With PET-OMAD-S (machine-learned potential), we obtain for the (111) surface plane of Pd (palladium) in Fm-3m, No. 225 (slab thickness = 18.2 Å) a surface energy of 1.55 J/m2. In experiments on Pd (fcc, Fm-3m), the mean surface energy is 2.1 J/m².

With DFT-PBE, we obtain for the (11-20) surface plane of PbSnGe2 in P3m1, No. 156 (slab thickness = 4.5 Å) a surface energy of 0.44 J/m2.

Calculations on the (11-20) surface of Al2GaNP2 in P3m1 (3.6 Å film) with PET-OMAD-S (machine-learned potential) yield a surface energy of 0.48 J/m2.

With PET-OMat-S (machine-learned potential), we obtain for the (001) surface of CoNi4 in C2/m (15.7 Å film) a surface energy of 2.43 J/m2.

With PET-OMAD-S (machine-learned potential), we obtain for the (11-20) surface plane of Zn2CdSe3 in P3m1, No. 156 (slab thickness = 8.3 Å) a surface energy of 0.33 J/m2.

Calculations on the (110) surface plane of GeSiO4 in I4_1md, No. 109 (slab thickness = 6.5 Å) with DFT-PBEsol yield a surface energy of 1.10 J/m2.

With r²SCAN+rVV10, we obtain for the (11-20) surface plane of CrN (chromium(III) nitride) in P-6m2, No. 187 (slab thickness = 8.0 Å) (remark: doubtful: it includes the strain energy of another functional's geometry) a surface energy of 2.57 J/m2.

With DFT (LDA), we obtain for the (100) surface plane of Mo2W3 in C2/m, No. 12 (slab thickness = 6.4 Å) a surface energy of 3.93 J/m2.